With DFT-r2SCAN, we obtain for the Y-Ni-Ir-Zn compound YNiIr3Zn (P-6m2) a ρ_calc of 13.52 g/cm^3, an energy relative to the most stable decomposition products of 93 meV atom⁻¹, an E_coh per atom of 5.71 eV/atom and a density of states at the Fermi level of 0.73 per eV per atom.